Calculated properties

Within HSE06, Br4CdMg (I-4) is found to have a ΔH_f of -1.29 eV/atom.

CLu3Sn (Pm-3m) was studied in r2SCAN+rVV10, where its ΔH_f equals -0.80 eV/atom.

Within r2SCAN, Ni4P2Y (P42/mnm) is found to have a ΔH_f of -0.86 eV/atom.

Within r2SCAN+rVV10, Li2ZnGe (F-43m) is found to have a ΔH_f of -0.36 eV/atom.